DFT results

compound	symmetry	case	theory	remark	vacuum work function [eV]
HfTaSe2Te2	Cm	free-standing 2D crystal, layer count 2	optB86b-vdW	doubtful	4.61
Zr2Ni2GaSb	I-42d	(1 1 0) facet, 8.4 Å thick layer	r2SCAN+rVV10	-	3.97
Ba3Ca	-	film with its surfaces parallel to the (110) planes, approximately 14 Å thick	r²SCAN	-	2.45
CsInBr3	P-1	(110) surface, 8.4 Å film	LDA	-	5.04
CaPdPtGe2	I-4m2	(1 0 0) facet, 6.4 Å thick layer	r2SCAN+SOC	-	3.98
Au2AgZn	R-3m	(11-20) facet, 7.2 Å thick layer	r²SCAN	-	4.59
AgIn4	I4/m	(1 0 0) facet, 3.4 Å thick layer	HSE06	-	4.00
ScAl2Si2	P-3m1	(10-11) facet, 9.3 Å thick layer	LDA	-	3.92
MnSbTe	P3m1	free-standing 2D crystal, layer count 3	rev-vdW-DF2+SOC	doubtful	4.98
Ag2WSe4	-	Ta substituting for W in a sheet, 1 out of 4	r2SCAN+rVV10	-	5.73
VW2Si6	C222	(001) surface, 12.9 Å film	HISS	-	4.33
ZrIn2	-	film with its surfaces parallel to the (001) planes, approximately 14 Å thick	r²SCAN	-	3.84
V2Rh3	Immm	(110) surface, 8.6 Å film	r2SCAN+SOC	-	4.79
MgYGe	I4/mmm	(0 0 1) facet, 22.7 Å thick layer	HSE06	-	2.96
LaAg2Zn	R-3m	(11-20) facet, 11.4 Å thick layer	r²SCAN	-	3.61
NbIrB3	Cmcm	(001) surface, 4.7 Å film	PBEsol	-	5.16
Ga2SbS4	I4/m	(1 0 0) facet, 3.6 Å thick layer	r²SCAN	-	5.99
ScAuSn	P6_3mc	(10-10) facet, 11.8 Å thick layer	HSEsol	-	4.67
Sr2MgAu	-	film with its surfaces parallel to the (110) planes, thickness ≈ 8 Å, indices referred to the ordered cell, Pt substituted for the outermost Au	LDA	-	2.85
ScHfN2	P4/mmm	(1 1 0) facet, 11.2 Å thick layer	LDA	-	2.31
CaLaInGa	F-43m	(1 1 0) facet, 5.3 Å thick layer	vdW-DF	-	2.67
Ba2Au2Sn	Immm	(0 1 0) facet, 9.6 Å thick layer	r2SCAN+SOC	-	3.30
Ir3Si	I4/mcm	(101) surface, 6.6 Å film	HSE06	-	5.06
Ta4AuC2As	P-6m2	(11-20) facet, 8.1 Å thick layer	r²SCAN	-	4.18